According to HSE06, the Ge–H complex (Ge_Si–H_i) in β-Si3N4 (charge 0, spin 1/2, about Cs symmetry, nucleus: N with 2 Si at 1.72 Å and 1 Ge at 1.85 Å, 1.85 Å from the atom with the most spin) (remark: this charge is never the stable one) has an isotropic ¹⁴N hyperfine coupling a of 11.1 MHz, an axial ¹⁴N hyperfine coupling b (A∥ = a + 2b) of 7.94 MHz, a quadrupole coupling eQVzz/h of ¹⁴N of -1.96 MHz, a field-gradient asymmetry η of 0.35, a net spin on the atom (in its Voronoi cell) of 0.138 electrons and a net s spin on the atom (in its PAW sphere) of 0.006 electrons.